{"compound": "Pb₂V₂O₅(SeO₃)₂", "space_group": "P-1", "method": "BEEF-vdW", "formation energy from the elements [eV/atom]": -1.57}